Computed values

Q: What does HSE06 give for a Si atom (bonded to 1 H at 1.48 Å, 1 N at 1.77 Å and 2 C at 1.91 to 1.92 Å; 3.4 Å from the defect's centre; 0.7 Å into the 4H-SiC from the interface) at interstitial H (charge +1; at the interface) in a stack of nitrided 4H-SiC(11-20)/SiO₂ stack (remark: one small model of the interface)?
A: The IAO atomic charge of silicon in the electronic ground state is 1.02 e.

Task: estimate the HSE06 result for a Si atom (bonded to 4 O at 1.60 to 1.63 Å; 2.9 Å from the defect's centre; 4.3 Å into the amorphous SiO2 from the interface) at an O vacancy (charge +2; 1.9 Å into the amorphous SiO2 from the interface) in a stack of orthorhombic Hf₀.₅Zr₀.₅O₂(100)/amorphous SiO₂ stack (remark: one small model of the interface; the alloy is an ordered stand-in; includes a wider rearrangement of the stack; atoms move off their sites; the defect has rebonded away from its first site).
Answer: IAO atomic charge of silicon in the electronic ground state 1.82 e